Calculated properties

borophosphosilicate glass with three B and two P to 14 Si (modelled as Si28B6P4O75), reaction P=O + NH3 → P(NH2)-OH of one molecule with one P=O bond, at one 1.45 Å bond picked for a low transition state, with the attacked P bonded to O at 1.45, O at 1.56, O at 1.57 and O at 1.58 Å, and the double bond's O to P at 1.45 Å, the 1st of 2 such | PBE0-D3(BJ) on r²SCAN+rVV10 geometries (remark: barely checked against measurements; the glass is a bond-switching model; probably about 0.2 eV too low, to judge by coupled cluster on molecules) | barrier height ΔE‡ relative to the infinitely separated molecule and glass: 0.97 eV | E_act with respect to the molecule's most favorable state next to the bond: 1.48 eV
amorphous Si₃N₄ network, reaction Si-N + HCl → Si-Cl + H-N of one molecule with one Si-N bond, at one 1.74 Å bond picked for a low transition state, with the attacked Si bonded to 4 N, and the leaving N to 3 Si at angles of 91° and 124° to the bond | r²SCAN on r²SCAN+rVV10 geometries (remark: the same calculation in r2SCAN+rVV10 missed its lab check on reaction energies; a learned potential made the glass; the molecule falls apart with no barrier; the attacked bond doesn't fully break) | reaction energy relative to the gas-phase molecule and the pristine glass (negative = exothermic): 1.97 eV